Simulation summary

| Compound | System | Method | Remark | Infrared intensity (per cell, field normal to the surface) [km/mol] |
|---|---|---|---|---|
| SiO2(101) (α-cristobalite, 4.9 single silanols/nm²) | band of the Si-O stretch of OH bonded to Si (mixed with the motion of the slab's own bonds; bend of OH bonded to Si; the higher in wavenumber of 2 such; 5 modes per cell) at the reacting site before the step Sn-O-H* + HfCl4 → Sn-O-HfCl3* + HCl (earlier: SnCl4 binds at O-H and loses Cl as HCl, then H2O replaces the grafted group's Cl with OH, releasing HCl (three times)), cell covering 1.6 square nanometres | r2SCAN+rVV10 | not checked against measurements | 170 |